1. the gas-phase dissociation GaCl2(NEtMe) → GaCl2 + NEtMe: ωB97M-V//ωB97X-D3(BJ) (remark: not checked against measurements) bond dissociation energy at 0 K 3.10 eV
2. pseudomorphic Ni on bare cubic TaN(100): rev-vdW-DF2 (remark: the same calculation in r2SCAN+rVV10 missed its lab check on wetting; depends on the slab's thickness, as the crystal is unstable; includes a change of the substrate itself; a soft, vacancy-free slab, unlike the real crystal; the slab's layers can slide, which moves energies by 0.2 eV) energy per atom to add monolayer 1 from the unstrained bulk metal (negative if it wets) 0.61 eV, energy per atom to add monolayer 2 from the unstrained bulk metal -0.04 eV, change in surface energy from the first monolayer, against the bulk metal 1.01 J/m²
3. Σ41 (540)[001] symmetric tilt grain boundary in rock-salt TiN: r²SCAN (remark: a lower structure may exist) radius of the largest interstitial hole, to the nearest nucleus 2.14 Å
4. clean (110) surface of molybdenum, reaction MoOCl4 → MoOCl3* + Cl* at a full inhibitor layer of 3-hexyne (bound by hexyne → C6H9* + ½ H2; 3.3 per nm²), 1.54 nm² cell: r2SCAN+rVV10 (remark: not checked against measurements; a product has no bond to the surface, and might desorb) reaction energy (from the separated reactants to the adsorbed products) -2.26 eV
5. alpha-quartz SiO<sub>2</sub>, defect pair of Ge replacing Si and Al replacing Si (Ge<sub>Si</sub>–Al<sub>Si</sub>), charge -1: r²SCAN (remark: such values missed their lab check) initial-state Si 2p binding-energy shift from the perfect crystal (one atom 3.9 Å from the defect's centre) -0.71 eV, initial-state Si 2p binding-energy shift from the perfect crystal (one atom 4.1 Å from the defect's centre) -1.32 eV, initial-state Si 2p binding-energy shift from the perfect crystal (one atom 4.5 Å from the defect's centre) -0.69 eV
6. α-Al2O3 (R-3c), interstitial Br, in the lowest form on its migration path: r²SCAN (remark: a rival form or path lies close; not checked against measurements) lowest principal value of the elastic dipole (positive if it expands the crystal) (charge +1, Fermi level at the valence band top) 29.0 eV, middle principal value of the elastic dipole (positive if it expands the crystal) (charge +1, Fermi level at the valence band top) 44.9 eV, highest principal value of the elastic dipole (positive if it expands the crystal) (charge +1, Fermi level at the valence band top) 51.9 eV
7. clean (10-10) surface of AlN, surface Al atom (bonded to 4 N, and to Al of the adsorbate; 1.0 Å below the adsorbate-free surface's top heavy atom) beside reacted AlMe2Cl (split into CH3AlCl (on Al and N) and CH3 (on Al)), coverage 1.08 per nm²: r2SCAN ΔSCF on r2SCAN+rVV10 geometries (remark: its lab check passed, but had no case like this; its calibration, in a metal, may not carry over; other products may be lower) core-level Al 2p3/2 binding energy (from the vacuum level of the adsorbate-free surface, calibrated to one measured line) 77.70 eV
8. NH<sub>2</sub>/NH-terminated β-Si<sub>3</sub>N<sub>4</sub>(0001) (6.0 NH<sub>2</sub> nm⁻², 6.0 NH nm⁻²), band of the antisymmetric Si-N stretch of N bonded to Hf and two Si (one mode per cell) at the reacting site after the step N-H* + Hf(OMe)4 → N-Hf(OMe)3* + MeOH, 1.5 nm² cell: GGA-PBEsol (remark: such values missed their lab check in r2SCAN+rVV10; the product may have lower forms) harmonic wavenumber 1066 cm-1
9. O-doped wurtzite Al<sub>0.75</sub>Sc<sub>0.25</sub>N with O on 6.25% of anion sites and charge-compensating vacancies on 2.08% of cation sites, (0001) film at +2% biaxial strain, one quasi-random Al35Sc12N45O3 cell: r2SCAN+rVV10 effective coordination number of O 2.7, mean bond length of O 1.881 Å
10. near-interface Si dangling bond backed by three Si, Si<sub>2</sub>N<sub>2</sub>O on Si(001), 1.0 Å into the Si from interface 2, total charge +1, reaction: Si-H → bare Si + H in a nearby bond: r2SCAN + transition-state theory with a kT/h prefactor (remark: one path at one site in one model; the products have a lower arrangement; the same calculation in HSE06 missed its lab check) log10 of the zero-point-corrected reverse rate per second (at 125 °C) 8.7, log10 of the zero-point-corrected reverse rate per second (at 400 °C) 10.6
11. SiMe3(OEt) adsorbed on bare α-MoO3(010), coverage 0.77 per nm², reacted: split into SiC4H11O (on O) and CH3O (with O from the surface, unbound), 1 Si-C bond opened: rev-vdW-DF2//r2SCAN+rVV10 (remark: not checked against measurements; other products may be lower) reactive adsorption energy from the gas (negative if exothermic) -0.65 eV
12. Ir (Fm-3m), free-standing 1.11 nm thick (111) film, 5 atomic layers, with 7.8 Cl atoms/nm² adsorbed in an ordered layer on the top face, 300 K, current along [10-1]: r²SCAN (remark: not checked against measurements; the adsorbed atoms are so close that they probably repel and overlap) ballistic conductance per width (Fermi level shifted by -0.2 eV) 20.9 G₀/nm, ballistic conductance per width (Fermi level shifted by -0.1 eV) 20.8 G₀/nm, ballistic conductance per width (Fermi level shifted by +0.1 eV) 20.3 G₀/nm, ballistic conductance per width (Fermi level shifted by +0.2 eV) 20.6 G₀/nm